Simulation summary

α-cristobalite SiO₂(101) with a single-silanol density of 4.9 nm⁻², band of the Si-O stretch of OH bonded to Hf and Si (one mode per cell) at the reacting site after the step Hf-O-H* + AlMe3 → Hf-O-AlMe2* + CH4 (earlier: HfCl4 binds at O-H and loses Cl as HCl, then H2O replaces the grafted group's Cl with OH, releasing HCl (three times)), slab model with a cell area of 1.6 nm² / rev-vdW-DF2 (remark: the product may have lower forms) / avg. bond length (stretching bonds) 1.700 Å